Simulation summary

We ran DFT-r2SCAN on the Fe_Ir defect in IrGaAl4 (Fddd) (1 in 4) and found that its near-Fermi-level density of states (DOS, window half-width ≈ 0.4 eV) is 0.377 states/eV per atom. We ran MS-B86bl on the neutral Ni_Si defect in SrNi3Si2 (P6_3/mmc) (36-atom cell, from the pure elements) (remark: doubtful: it includes the strain energy of another functional's geometry) and found that its energy of formation is 2.06 eV. When Cs3RbSc4S8 (R3m) is calculated with DFT-PBEsol, the εs is 15.1. We ran rev-vdW-DF2 on the neutral V_S defect (site 7 of 10) in Zr2Sn2PtS10 (P3m1) (45-atom cell, from the pure elements) and found that its energy of formation is 1.58 eV. When a neutral Pt vacancy (site 3 of 5) in Ti3MnPt12 (P4/mmm) (32-atom cell, from the pure elements) is calculated with GAM (remark: doubtful: it includes the strain energy of another functional's geometry), the energy of formation is 2.29 eV. When the (010) surface plane of Sc4BBrCl4 (C2/m) (3.6 Å film) is calculated with DFT-r2SCAN, the VBM depth below vacuum is 3.06 eV. When the (11-20) surface plane of Sc4PtCu2Al (R-3m) (11.5 Å film) is calculated with PET-MAD-S 1.6 (machine-learned potential), the surface formation energy is 1.42 J/m2. When the neutral V_Ni defect in NiGaSn (F-43m) (24-atom cell) is calculated with r2SCAN+rVV10, the near-Fermi-level density of states (DOS, window half-width ≈ 0.4 eV) is 0.346 states/eV per atom.